Calculated properties

Within ωB97M-V/C-PCM//B3LYP-D4, the aqueous cleavage of the Si-O bond of Si-OH at a corner of the cage Si4O6, whose other corners bear H (a cluster model of SiO2) by water (helped by H3PO4) (3 further explicit waters, etchant at 1 mol/L, associative path) (remark: this method missed its lab check; a structure keeps a stray imaginary mode) is found to have a Gibbs free energy change from the separated reactants to the second intermediate, an adduct, at 25 °C of 65.8 kJ mol⁻¹.